Simulation summary

formula  space group  theory  result
tetragonal Pd₅HgP  P4/mmm, No. 123  r2SCAN  volume 15.7 Å³ per atom
Tl2HgUS4  P2/m  r2SCAN+rVV10 shifted to the HSE06 gap  refractive index at 589 nm (at 24° from c) 2.87; refractive index at 589 nm (at 24° from a) 3.47; refractive index at 589 nm (along b) 3.49
tetragonal Co₂Al₃  I4/mmm, No. 139  r2SCAN  nearest neighbours (Co–Al) 2.42 Å
M'-LuTaO4  P2/c  GW (G0W0 from r2SCAN)  calculated band gap 6.36 eV
SrTe2O6  P312  r2SCAN  electrons per atom (filled shells, Te 5s) 1.2; band centre from the valence band top (filled shells, Te 5s) -9.56 eV; electrons per atom (filled shells, Te 5p) 1.5; band centre from the valence band top (filled shells, Te 5p) -6.13 eV; electrons per atom (filled shells, O 2p) 5.0; band centre from the valence band top (filled shells, O 2p) -3.62 eV
AgTiF5  C2/c  r2SCAN  volume 15.1 Å³ per atom
hexagonal Rh₂Al₅  P6₃/mmc, No. 194  r2SCAN  states at the Fermi level per eV per atom of its element (Rh 4d) 0.084; states at the Fermi level per eV per atom of its element (Al 3p) 0.066
RbAgAl2Cl8  P-3  HSE06  calculated band gap 5.34 eV